Simulation summary

Compound, Case, Theory, Remark, Result
pristine (100) surface of TiN, "reaction [C6H6N]* + AlHMe2 → Me* + [C6H6N]AlHMe* (AlHMe2 = hydridodimethylaluminium) at a full inhibitor layer of aniline (bound by aniline → C6H6N* + ½ H2; 4.5 per nm²), less one molecule per cell,, 1.78 nm² cell, gas at 10 Pa", transition-state theory on rev-vdW-DF2//r²SCAN+rVV10, "not checked against measurements; a lower path may exist; from a constrained structure, not a true saddle; its electronic state is in doubt; the top may be a constrained point on the way into the layer; the top of the way in, as none of the reaction's own was located; with estimated vibrations", "Arrhenius activation energy of the reaction from the adsorbed state at 250 °C 1.67 eV; log10 k_fwd (k_fwd in s⁻¹, adsorbed reactant) at 250 °C 0.0; log10 of the site-normalized forward reaction rate in s⁻¹ at 250 °C, treating the reaction as irreversible -0.1"
clean Ru(0001) surface, "reaction Ru(tmm)(CO)3 → C7H5O3Ru* + H* (by C-H scission; Ru(tmm)(CO)3 = tricarbonyl(trimethylenemethane)ruthenium) at a full inhibitor layer of butyltrihydroxysilane (bound by Si(nBu)(OH)3 → SiC4H11O3* + ½ H2; 5.1 per nm²), less one molecule per cell,, 1.57 nm² cell, gas at 10 Pa", transition-state theory on rev-vdW-DF2//r²SCAN+rVV10, not checked against measurements; an unconfirmed saddle; the reference layer relaxed to a lower form; with estimated vibrations, "Arrhenius activation energy of the reaction from the adsorbed state at 250 °C 1.46 eV; log10 k_fwd (k_fwd in s⁻¹, adsorbed reactant) at 250 °C -1.6; decadic logarithm of the reverse reaction rate constant, k in s⁻¹, at 250 °C 7.4; log10 of the reaction probability at 250 °C -15.8"
amorphous HfO2 film surface with an areal OH density of 6.7/nm², "reaction O-H* + LaCp3 → O-La(C5H5)2* + CpH (LaCp3 = tris(cyclopentadienyl)lanthanum) at a full inhibitor layer of butanethiol (bound by BuSH + OH* → C4H9S* + H2O; 3.3 per nm²), less one molecule per cell,, 1.19 nm² cell, gas at 10 Pa", transition-state theory on ωB97M-V//r²SCAN+rVV10, not checked against measurements; one patch of a glass that a learned potential made; with estimated vibrations, "Arrhenius activation energy of the reaction from the adsorbed state at 250 °C 0.98 eV; log10 k_fwd (k_fwd in s⁻¹, adsorbed reactant) at 250 °C 3.6; decadic logarithm of the reverse reaction rate constant, k in s⁻¹, at 250 °C 7.3; E_a,des of the gaseous product at 250 °C (Arrhenius) 0.84 eV; decadic logarithm of the rate constant for release of the gaseous product from the surface in s⁻¹ at 250 °C 8.2; log10 of the reaction probability at 250 °C -0.2"
"methylated amorphous SiO2 (a model of SiOCH), with 2.8 Si-CH3 and 1.4 OH per nm²", "reaction C2H3O2* + NH3 → AcOH + NH2* at a full inhibitor layer of acetic acid (bound by AcOH + OH* → C2H3O2* + H2O; 0.7 per nm²), 1.45 nm² cell, gas at 10 Pa", transition-state theory on optB88-vdW//r²SCAN+rVV10, r2SCAN+rVV10 missed its lab check on layers' densities and losses; a higher saddle may lie on the way; one patch of a glass that a learned potential made; the slab may have a lower form, "Arrhenius activation energy of the reaction from the adsorbed state at 250 °C 0.53 eV; log10 k_fwd (k_fwd in s⁻¹, adsorbed reactant) at 250 °C 7.3; decadic logarithm of the reverse reaction rate constant, k in s⁻¹, at 250 °C 8.6; log10 of the reaction probability at 250 °C -7.1"
clean Cu(111) surface, "reaction Ru(dmpd)2 → C14H21Ru* + H* (by C-H scission; Ru(dmpd)2 = bis(2,4-dimethylpentadienyl)ruthenium) at a full inhibitor layer of aniline (bound by aniline → C6H6N* + ½ H2; 5.4 per nm²), less one molecule per cell,, 1.48 nm² cell, gas at 10 Pa", transition-state theory on optB88-vdW//r²SCAN+rVV10, not checked against measurements; with estimated vibrations, "Arrhenius activation energy of the reaction from the adsorbed state at 250 °C 3.14 eV; log10 k_fwd (k_fwd in s⁻¹, adsorbed reactant) at 250 °C -15.9; log10 of the reaction probability at 250 °C -28.6"
amorphous Si3N4 with surface densities of 4.3 NH2 and 4.3 NH per nm², "reaction N-H* + Ru(EtCp)2 → N-Ru(EtCp)* + EtCpH (Ru(EtCp)2 = bis(ethylcyclopentadienyl)ruthenium) at a full inhibitor layer of pinacolborane (bound by HBpin + H* → BC6H12O2* + H2; 1.7 per nm²), less one molecule per cell,, 1.16 nm² cell, gas at 10 Pa", transition-state theory on rev-vdW-DF2//r²SCAN+rVV10, not checked against measurements; its edge-sharing tetrahedra may be unusually reactive; one patch of a glass that a learned potential made; the slab has a lower form; with estimated vibrations, "Arrhenius activation energy of the reaction from the adsorbed state at 250 °C 2.21 eV; log10 k_fwd (k_fwd in s⁻¹, adsorbed reactant) at 250 °C -8.4; decadic logarithm of the reverse reaction rate constant, k in s⁻¹, at 250 °C 11.2; E_a,des of the gaseous product at 250 °C (Arrhenius) 0.92 eV; decadic logarithm of the rate constant for release of the gaseous product from the surface in s⁻¹ at 250 °C 9.6; log10 of the reaction probability at 250 °C -19.3"
clean W(110) surface, "reaction Hf(NEtMe)4 → C12H31HfN4* + H* (by C-H scission; Hf(NEtMe)4 = tetrakis(ethylmethylamido)hafnium) at a full inhibitor layer of butanethiol (bound by BuSH → C4H9S* + ½ H2; 6.1 per nm²), less one molecule per cell,, 1.48 nm² cell, gas at 10 Pa", transition-state theory on optB88-vdW//r²SCAN+rVV10, not checked against measurements; a higher saddle may lie on the way; the reference layer relaxed to a lower form; with estimated vibrations, "Arrhenius activation energy of the reaction from the adsorbed state at 250 °C 2.31 eV; log10 k_fwd (k_fwd in s⁻¹, adsorbed reactant) at 250 °C -12.8; decadic logarithm of the reverse reaction rate constant, k in s⁻¹, at 250 °C 8.6; log10 of the reaction probability at 250 °C -25.0"
clean Mo(110) surface, "reaction MoF6 → MoF4* + F* + F* at a full inhibitor layer of acetylacetone (enol) (bound by Hacac → C5H7O2* + ½ H2; 3.3 per nm²), 1.54 nm² cell, gas at 10 Pa", transition-state theory on optB88-vdW//r²SCAN+rVV10, "not checked against measurements; each molecule is taken to wait as the bound ion; the adsorbed precursor is ionized, so this holds only at about one per cell; the inhibitors move aside, over an unknown barrier; with estimated vibrations", "Arrhenius activation energy of the reaction from the adsorbed state at 400 °C 0.94 eV; log10 k_fwd (k_fwd in s⁻¹, adsorbed reactant) at 400 °C 5.3; log10 of the site-normalized forward reaction rate in s⁻¹ at 400 °C, treating the reaction as irreversible 4.0"
bare amorphous Al2O3 substrate, "reaction [C6H6N]* + HfCl4 → Cl* + [C6H6N]HfCl3 at a full inhibitor layer of aniline (bound by aniline → C6H6N* + H*; 2.7 per nm²), 1.11 nm² cell, gas at 10 Pa", transition-state theory on ωB97M-V//r²SCAN+rVV10, "not checked against measurements; from a constrained structure, not a true saddle; one patch of a glass that a learned potential made; the products lie above the transition state; with estimated vibrations", "Arrhenius activation energy of the reaction from the adsorbed state at 250 °C 0.79 eV; log10 k_fwd (k_fwd in s⁻¹, adsorbed reactant) at 250 °C 5.5; log10 of the reaction probability at 250 °C -2.1"
"hydroxylated wurtzite ZnO(0001), with 5.6 bridging OH per nm²", "reaction [C6H6N]* + MoO2Cl2 → Cl* + [C6H6N]MoO2Cl at a full inhibitor layer of aniline (bound by aniline + OH* → C6H6N* + H2O; 4.9 per nm²), less one molecule per cell,, 1.44 nm² cell, gas at 10 Pa", transition-state theory on optB88-vdW//r²SCAN+rVV10, not checked against measurements; an unconfirmed saddle; the polar slab has an unscreened field; with estimated vibrations, "Arrhenius activation energy of the reaction from the adsorbed state at 400 °C 0.16 eV; log10 k_fwd (k_fwd in s⁻¹, adsorbed reactant) at 400 °C 12.0; decadic logarithm of the reverse reaction rate constant, k in s⁻¹, at 400 °C 12.4; log10 of the reaction probability at 400 °C -2.9"
"pristine cubic TaN(100), distorted", "reaction HfCp(OMe)3 → C8H13HfO3* + H* (by C-H scission, on the surface's metal atoms; HfCp(OMe)3 = (cyclopentadienyl)trimethoxohafnium), 1.54 nm² cell, gas at 10 Pa", transition-state theory on r²SCAN+rVV10, this method missed its lab check on sticking probabilities; a structure isn't fully relaxed; the ideal slab's distortion is peculiar to this cell; with estimated vibrations, "Arrhenius activation energy of the reaction from the adsorbed state at 250 °C 1.18 eV; log10(A / s⁻¹) for the reaction from the adsorbed state at 250 °C 12.8; log10 k_fwd (k_fwd in s⁻¹, adsorbed reactant) at 250 °C 1.5; log10 of the reaction probability at 250 °C 0.0"